DFT results

Crystal & Symmetry & Method & Remark & E_mix (ref. BaSiN₂ and BaGeN₂, both I4̄2d) [meV/atom] \\
\hline
tetragonal Ba₄Si₃GeN₈ & P4̄, no. 81 & HSE & doubtful: the cell and its end members may not have kept one structure & 10.79 \\